Within PBEsol, InSiSr2 (Amm2) is found to have a D(E) averaged from about 0.4 eV below to about 0.4 eV above EF of 0.456 states/eV per atom.